## C (Fd-3m), complex formed by substitutional S and substitutional S, charge +1, spin 1/2, about C2h symmetry, nucleus: S with 3 C at 1.67 to 1.73 Å and 1 S at 1.70 Å, part of the defect and with the most spin, mean of 2 alike
DD-PBE0 on HSE06 geometries results
remark: the isotropic part lacks core polarization
A_iso(³³S): -9.68 MHz
³³S anisotropic hf interaction constant b (A_parallel = a_iso + 2b): 7.98 MHz

## dangling bond on an N atom bonded to two Si, near Si3N4/polar-GaN interfaces, 2.5 Å into the amorphous Si3N4 from interface 2, the N face, (000-1), of GaN against Si3N4
r2SCAN results
remark: one site in one model; shallow levels aren't counted
charge state with minimum formation energy at the GaN VBM: 1 e
stable charge q at the GaN conduction-band edge Fermi level position: -1 e

## beta-Si3N4, complex formed by an interstitial H atom and Mg substituting for Si, net spin 1 μB at charge 0 and 0 μB at charge -1, in a metastable form at charge 0
DD-r²SCAN results
remark: such values missed their lab check
effective phonon energy ħΩ in charge state 0, along the 0/-1 configuration coordinate: 64 meV
E_rel (q = -1, from the q = 0 geometry): 0.95 eV
S (q = -1, from the q = 0 geometry): 12
effective phonon energy ħΩ in charge state -1, along the 0/-1 configuration coordinate: 74 meV
emission linewidth at 0 K for electron capture by the 0 charge state: 0.67 eV

## Al2O3(1-102) (α phase, clean surface), ordered monolayer of the carboxylic acid C11H5F17O2 (R-COOH → RCOO* + H*, R = 1H,1H,2H,2H-perfluorodecyl, H* on a surface anion), 2.74 molecules per nm², 2 per cell
rev-vdW-DF2 results
N_gauche in the tails: 2 per cell
number of adsorbate–surface bonds averaged over the molecules: 2 per molecule
mean bonding distance between oxygen in the molecule and aluminum in the surface: 1.92 angstrom

## a-Al2O3/a-InGaZn4O7 stack, Zn atom (bonded to 4 O at 1.88 to 2.13 Å; 3.4 Å from the defect's centre; 4.0 Å into the amorphous InGaZn4O7 from the interface) at N on O's site with added H (charge +5; spin moment 1 μB; 6.7 Å into the amorphous InGaZn4O7 from the interface) in a stack
PBEsol ΔSCF on HSE06 geometries results
remark: atoms' shifts narrowly missed their lab check; one small model of the interface; includes a wider rearrangement of the stack; an unsure alignment; atoms move off their sites
initial-state (IS) core-level shift ΔEIS of Zn 2p, with the mean binding energy inside the defect-free amorphous InGaZn4O7 taken as zero: 1.28 eV
screening contribution to the Zn 2p binding-energy shift with respect to the average inside the a-InGaZn4O7 without the defect: -0.06 eV

## amorphous Ga-Zn oxide (Ga:Zn = 5:1), O atom (bonded to 3 Ga; 3.27 Å from the defect) at an O vacancy holding one H (charge -1; as H on metal; the missing O was bonded to 2 Ga and 1 Zn; nearest metals Ga at 1.6 Å, Ga at 1.6 Å, Zn at 2.3 Å, Ga at 2.9 Å and Ga at 3.1 Å)
HSE06 on r²SCAN geometries results
remark: such values missed their lab check; a learned potential made the glass; metals trap two of the electrons
oxygen-17 quadrupolar coupling C_Q: 5.70 MHz

## Ga1 In1 O4 Zn1 (P2/m), W substituting for Ga, Ga and Zn ordered in rows, charge +2, spin 1/2, about Cs symmetry, nucleus: O with 1 W at 1.86 Å and 2 Zn at 2.06 Å, 1.86 Å from the atom with the most spin
r²SCAN on HSE06 geometries results
remark: sensitive to the k-mesh; in a test radical the isotropic part was over 25% off the all-electron value
¹⁷O Fermi contact term: -9.01 MHz
A_dip(¹⁷O) (A∥ = A_iso + 2A_dip): -11.3 MHz

## reaction Ir(cod)(Cp)* → Ir(Cp)* + cod* on Ir(211) precovered with 7.7 NH per nm², 1.82 nm² cell, cod: 1,5-cyclooctadiene
r²SCAN+rVV10//rev-vdW-DF2 results
remark: the same calculation in rev-vdW-DF2 missed its lab check on clean surfaces' barriers; an adsorbate's ring lies on the surface, and has nearly left its metal; DFT didn't follow the whole path
activation energy from the adsorbed reactant: 2.94 eV

## amorphous Ga-Zn oxide (Ga:Zn = 1:5), O atom (neighbours Zn at 1.93 Å (which has 4 O), Zn at 2.01 Å (5 O), Zn at 2.04 Å (4 O), Zn at 2.08 Å (4 O)), defect-free, quenched sample 4, 1 eV broadening, energy scale calibrated to ZnO's measured peak
LAK with a full core hole on r²SCAN geometries results
remark: such values missed their lab check; a learned potential made the glass
oxygen K-edge XAS onset (0.25 Mb cross-section threshold): 531.24 eV
center of gravity of the O K-edge absorption from 528 to 548 eV: 538.72 eV
E_peak (O K-edge XAS, peak 1 of 2): 533.8 eV
E_peak (O K-edge XAS, 2nd of 2 peaks): 540.5 eV

## Hf1 O2 (Pca2_1), complex formed by Ta substituting for Hf and Al substituting for Hf, charge -1, spin 1/2, about C1 symmetry, nucleus: Ta with 7 O at 1.97 to 2.33 Å, part of the defect and with the most spin
PBEsol on HSE06 geometries results
remark: the electron may be partly the host's own
site spin magnetisation (Voronoi-cell integration): 0.604 electrons

## CH2CHCC* → CHCHCC* + H* on Rh(100)
harmonic transition-state theory on RPBE//rev-vdW-DF2 results
log10 of the rate constant of the forward reaction in s⁻¹ at 200 °C: 8.9
log10 of the rate constant of the forward reaction in s⁻¹ at 300 °C: 9.6
log10 of the rate constant of the forward reaction in s⁻¹ at 400 °C: 10.1
log₁₀(k_−1/s⁻¹), reverse step, per site with θ = 1 for each reacting adsorbate, T = 300 °C: 8.7

## MoOBr* → MoBr* + O* step on Mo3Si(110) with Si termination and 8.9 O per nm² preadsorbed, 1.35 nm² cell
RPBE//rev-vdW-DF2 results
remark: the surface itself rearranges; the layer has a lower arrangement that the search missed; the layer rearranges into a higher form than its reference, and a lower one may exist
activation energy from the adsorbed reactant: 0.70 eV

## a-In-Ga-O (cation ratio In:Ga = 1:1), In atom (bonded to 5 O; 3.41 Å from the defect) at an O vacancy holding one H (charge -1; as H on metal; the missing O was bonded to 2 In and 1 Ga; nearest metals Ga at 1.9 Å, In at 2.3 Å, In at 2.5 Å, In at 3.6 Å and Ga at 3.7 Å)
r2SCAN results
remark: not checked against measurements; a learned potential made the glass; it may ionize in a larger cell; metals trap two of the electrons, and in HSE06 such forms are almost never as stable as charge +1; without the cell's charged background, about 0.2 eV higher per unit of positive charge; with the core hole its sign may differ
initial-state indium 1s core-electron binding energy minus its mean value in the film without defects: -0.22 eV
In 1s BE shift (initial state only, same atom, defective minus pristine): -0.18 eV

## TaCl5 on the clean bixbyite In2O3(111) surface, coverage 0.56 per nm², reacted: split into TaCl4 (on In and O) and Cl (on In), 1 Ta-Cl bond opened
ωB97M-V//r²SCAN+rVV10 results
remark: not checked against measurements; other products may be lower
adsorption energy of the reacted state relative to the gas-phase molecule (negative if exothermic): -4.18 eV

## gaseous TaF2(OH), name: difluoro(hydroxo)tantalum
G0W0@ωB97X-D3(BJ)//ωB97X-D3(BJ) results
remark: not checked against measurements
ionisation energy of occupied level 7, counted from the highest, degenerate levels grouped: 31.7 eV
ionisation energy of occupied level 8, counted from the highest, degenerate levels grouped: 36.2 eV

## second transition state of HF2⁻-induced Ge-Ge bond cleavage in the Ge cluster model Ge(GeH3)(OH)2-GeH3 in aqueous solution, 4 further explicit waters, etchant at 1 mol/L, associative path; at this point: Ge-Ge breaks and H transfer
ωB97M-V/SMD//B3LYP-D4 results
Ge-Ge WBO (bond to leaving group): 0.12
IAO charge on the central Ge atom: 1.35 e
leaving Ge atom charge (IAO): -0.37 e